{"compound": "Ru3CoCu6Al2", "space_group": "Cm, no. 8", "system": "+3% uniaxial strain along [010]", "method": "PET-OMat-S (machine-learned potential)", "volume [Å³/atom]": 12.7}
{"compound": "Zr4GaSi", "space_group": "I422, no. 97", "system": "at 6 GPa", "method": "r2SCAN+SOC", "density of states within about 0.2 eV of the Fermi level [states/eV per atom]": 0.665}
{"compound": "C6H7N3O3", "space_group": "P21/c, no. 14", "system": "+0.8% biaxial strain in the (001) plane", "method": "r2SCAN+D3(BJ)", "longest distance from N to its first shell of neighbours [Å]": 1.038, "strain normal to the (001) plane [%]": -0.692}
{"compound": "orthorhombic indium tungstate", "system": "+3% biaxial strain in the (001) plane, other dimensions held", "method": "HSE", "calculated smallest direct gap [eV]": 5.840, "energy relative to the unstrained cell [meV/atom]": 12.94, "mean in-plane stress, positive in tension [GPa]": 3.785}
{"compound": "TlTaO3", "space_group": "Fd-3m", "method": "HSE06@PBE", "calculated smallest direct gap [eV]": 2.068}
{"compound": "HfW4Si3C8", "space_group": "P3m1", "method": "DFT-LDA", "remark": "doubtful: it includes the strain energy of another functional's geometry", "formation energy [eV/atom]": 0.32}
{"compound": "epsilon-titanium monoxide", "system": "+0.75% biaxial strain in the (0001) plane", "method": "GGA-PBEsol", "energy relative to the unstrained cell [meV/atom]": 1.643, "mean in-plane stress, positive in tension [GPa]": 3.393}
{"compound": "PdGeS4", "space_group": "P2/m, no. 10", "method": "MS1", "calculated smallest direct gap [eV]": 1.165}